Computed values

* TaPt2Si3, (010)-oriented film, approximately 9 Å thick, indexed in the ordered unit cell, with V on the outermost Ta sites: HSE06 E_vac − E_F 4.2 eV
* rhombohedral YRhZn3Cd [R3m]: PBEsol (remark: doubtful: the gap is so narrow that the bands may be inverted) conduction-band effective mass 0.69 m_e
* hexagonal BaRh6Ge4 [P-6m2]: PBEsol density of electronic states g(E) within roughly 0.4 eV on either side of the Fermi level 0.428 states/eV per atom
* trigonal ordered Cs0.5Rb0.5CdP [P-3m1], neutral rubidium vacancy, 24-atom supercell, referenced to the pure elements: HSE06 (remark: doubtful: it includes the strain energy of another functional's geometry) energy of formation 2.2 eV
* rhombohedral Te4O9 [R-3], substitutional platinum on the tellurium site (6-fold site), site fraction 1/8: HSE06 calculated largest E_g near the Fermi energy 2.331 eV, calculated gap between the highest occupied and lowest unoccupied levels 0.603 eV, total magnetic moment per cell 2 μ_B, largest local magnetic moment (spin contribution) 0.566 μ_B
* ScAu2Al [Fm-3m], (110) surface, 9.2 Å film: r2SCAN density of electronic states g(E) within roughly 0.2 eV on either side of the Fermi level 0.456 states/eV per atom
* Mg3La2Pd2, (100)-oriented film, thickness ≈ 14 Å, indices referred to the ordered cell: r2SCAN calculated E_g 0.0 eV
* Pt2Co3NiCu6 [Cm]: PBEsol formation energy 0.0 eV per atom